compound	symmetry	system	functional	remark	Zr-91 spin-dipolar hyperfine constant A_dip (A∥ = A_iso + 2A_dip) [MHz]
monoclinic zirconium oxide	P21/c, no. 14	Mn-for-Zr substitution (MnZr), charge -1, spin 2, about C1 symmetry, nucleus: Zr with 7 O at 2.06 to 2.31 Å, 3.3 Å from the atom with the most spin	DD-PBE0 on HSE06 geometries	hardly checked against measurements for such a metal; the isotropic part lacks core polarization	-0.33
HfZrO4	Pc	Al on Hf's site next to W on Hf's site, polar orthorhombic phase, Hf and Zr in alternate (001) planes, charge -2, spin 3/2, about C1 symmetry, nucleus: Zr with 7 O at 2.05 to 2.29 Å, 3.42 Å from the atom with the most spin	PBEsol on HSE06 geometries	hardly checked against measurements for such a metal; the isotropic part lacks core polarization	-0.35
zircon-type ZrSiO4	-	H–H complex (H(i)–H(i)), charge +1, spin 1/2, about C1 symmetry, nucleus: Zr with 8 O at 2.16 to 2.49 Å, with the most spin	r²SCAN on HSE06 geometries	hardly checked against measurements for such a metal; this charge is never the stable one; the orbital term is left out, and may be large; the isotropic part lacks core polarization; in a test radical the isotropic part was over 25% off the all-electron value	21.4